Calculated properties

We ran RPBE on PbSnO3 (#221) (fixed PbTiO3 cell) and found that its hole conductivity effective mass (directional harmonic mean) is 0.640 mₑ. When ZrGeSi2O8 (#156) is calculated with r²SCAN, the hole conductivity effective mass (directional harmonic mean) is 2.037 mₑ. We ran LDA on YAlO3 (#74) (remark: doubtful) and found that its hole conductivity effective mass (directional harmonic mean) is 0.998 mₑ. When LaYNb2O8 (C2) (+6.75% shear strain between [100] and [010]) is calculated with GGA-PBE (remark: doubtful), the hole conductivity effective mass (directional harmonic mean) is 1.819 mₑ. When GeSi2 (#156) (uniaxial strain ∥ [0001]: -1%) is calculated with LDA, the hole conductivity effective mass (directional harmonic mean) is 0.196 mₑ, the strain energy is 1.142 meV per atom and the uniaxial stress (tension positive) is -1.812 GPa. We ran r²SCAN on NaScZn4P4 (P2/m) and found that its hole conductivity effective mass (directional harmonic mean) is 0.231 mₑ, its Voigt–Reuss–Hill shear modulus is 50.53 GPa, its Young's modulus E in the Hill approximation is 124.4 GPa, its Poisson's ratio (Hill) is 0.231 and its polycrystalline longitudinal elastic wave velocity vl is 5.834 km s⁻¹. When GeSiO4 (#65) (at 8 GPa) is calculated with GLLB-SC, the hole conductivity effective mass (directional harmonic mean) is 1.361 mₑ. We ran r²SCAN on Y2InGaO6 (#187) (uniaxially strained by +2% along [11-20], zero transverse strain) and found that its hole conductivity effective mass (directional harmonic mean) is 1.228 mₑ, its strain energy is 3.962 meV per atom and its uniaxial stress (tension positive) is 4.685 GPa. We ran r²SCAN on InNbO4 (#115) (at 4 GPa) and found that its hole conductivity effective mass (directional harmonic mean) is 1.504 mₑ. We ran GGA-PBEsol on PbCdSe2 (#31) and found that its hole conductivity effective mass (directional harmonic mean) is 0.495 mₑ. When Si2GeO6 (C222) (-1% biaxial strain in the (100) plane) is calculated with GGA-PBEsol (remark: doubtful), the hole conductivity effective mass (directional harmonic mean) is 2.752 mₑ. When Zr2HfO6 (#164) (at 7.5 GPa) is calculated with r²SCAN, the hole conductivity effective mass (directional harmonic mean) is 0.715 mₑ. When CaPbHfTiO6 (#6) is calculated with LAK (remark: doubtful: the cells may differ in a second way, such as a distortion that only some of them made, so their differences needn't come from the stated change), the hole conductivity effective mass (directional harmonic mean) is 2.009 mₑ. We ran LDA on In2Ga3P5 (R3m) and found that its hole conductivity effective mass (directional harmonic mean) is 0.194 mₑ. We ran r2SCAN+rVV10 on NaY2CuS4 (#63) and found that its hole conductivity effective mass (directional harmonic mean) is 0.735 mₑ. When Cu4In3AlO8 (#10) (at 2 GPa) is calculated with r²SCAN (remark: doubtful), the hole conductivity effective mass (directional harmonic mean) is 3.191 mₑ. When K5AuO2I2 (#55) (at 2 GPa) is calculated with WC (remark: doubtful: the result may have an error that comes from the set-up or the analysis), the hole conductivity effective mass (directional harmonic mean) is 5.532 mₑ. We ran PBE+D3(BJ) on ZrSnSe4 (#164) (remark: doubtful: the gap is so narrow that the bands may be inverted) and found that its hole conductivity effective mass (directional harmonic mean) is 0.448 mₑ. When a 2D form of Re2Se3S (in-plane strain: -1.5%, biaxial) is calculated with GGA-PBE, the hole conductivity effective mass (directional harmonic mean) is 1.448 mₑ. We ran r²SCAN on MgCdGeSiO6 (#146) (under biaxial strain of -1.5% in the (0001) plane) (remark: doubtful) and found that its hole conductivity effective mass (directional harmonic mean) is 1.931 mₑ. We ran PBE+D3(BJ) on LiCdPO4 (I-4) and found that its hole conductivity effective mass (directional harmonic mean) is 3.887 mₑ. When Al3SbAs2 (#156) is calculated with PBEsol+D3, the hole conductivity effective mass (directional harmonic mean) is 0.233 mₑ. We ran r2SCAN+rVV10 on MgLaLuSe4 (I4mm) and found that its hole conductivity effective mass (directional harmonic mean) is 0.621 mₑ. When CaZnO2 (#141) is calculated with GGA-PBEsol (remark: doubtful), the hole conductivity effective mass (directional harmonic mean) is 1.152 mₑ. When Ga3Al2P3As2 (#160) is calculated with SCAN, the hole conductivity effective mass (directional harmonic mean) is 0.247 mₑ. When rock-salt MgS (Fm-3m) (+2% biaxial strain in the (001) plane, other dimensions held) is calculated with GLLB-SC, the hole conductivity effective mass (directional harmonic mean) is 0.584 mₑ. We ran GGA-PBEsol on YAl4BN6 (P3m1) and found that its hole conductivity effective mass (directional harmonic mean) is 0.952 mₑ. When InGaAl3N5 (R3m) is calculated with r²SCAN, the hole conductivity effective mass (directional harmonic mean) is 0.719 mₑ. When PbSnO2 (#99) is calculated with rev-vdW-DF2, the hole conductivity effective mass (directional harmonic mean) is 1.930 mₑ. We ran GGA-PBEsol on tetragonal TlTcO4 and found that its hole conductivity effective mass (directional harmonic mean) is 1.127 mₑ, its Voigt–Reuss–Hill shear modulus is 8.49 GPa, its Young's modulus E in the Hill approximation is 22.82 GPa, its single-crystal elastic constant C11 is 33.69 GPa and its single-crystal elastic constant C12 is 22.38 GPa. We ran revPBE+D3 on SnGeSi4O12 (#5) (under biaxial strain of -2% in the (001) plane) and found that its hole conductivity effective mass (directional harmonic mean) is 2.992 mₑ. When NbOCl3 (#113) is calculated with r2SCAN+D3(BJ) (remark: doubtful), the hole conductivity effective mass (directional harmonic mean) is 2.793 mₑ.